Simulation summary

Task: estimate the PET-OMAD-S (machine-learned potential) result for tetragonal GaAl2N3 (I-4m2) (remark: without LO-TO splitting).
Answer: highest phonon wavenumber at q = 0 (without LO–TO splitting) 759 cm^-1